Computed values

DFT-HSE06 run on Sc₂MnAgC (scandium manganese silver carbide) (space group P4/mmm, tetragonal), +0.5% uniaxial strain along [001] finished: D(E) averaged from about 0.4 eV below to about 0.4 eV above EF = 0.421 states/eV per atom, maximum spin magnetic moment on a single atom = 3.616 μ_B, total energy per atom referenced to zero strain = 0.247 meV per atom, uniaxial stress (tension positive) = 0.904 GPa